Calculated properties

When an O atom (bonded to N, and to Al of the surface) of intact adsorbed N2O on bare alpha-Al₂O₃ (0001) (0.73 nm⁻² coverage) is calculated with r²SCAN ΔSCF on r²SCAN+rVV10 geometries (remark: not checked against measurements), the initial-state contribution to the O 1s core-level shift relative to O bonded to N in gas-phase N₂O is 1.55 eV.

We ran r²SCAN ΔSCF on r²SCAN+rVV10 geometries on an O atom (in C3H9O3Si; bonded to 2 O) of the adsorbed product of the step O-SiMe3* + O3 → O-SiMe2(OOOMe)* (earlier: SiMe3(NMe2) binds at O-H and loses NMe2 as HNMe2) on α-cristobalite SiO₂(101) slab with single (Q3) silanols at a coverage of 4.9 nm⁻² (0.61 nm⁻² coverage) (remark: its lab check passed, but had no case like this; the product may have lower forms) and found that its initial-state O 1s chemical shift referenced to the substrate signal is 3.60 eV.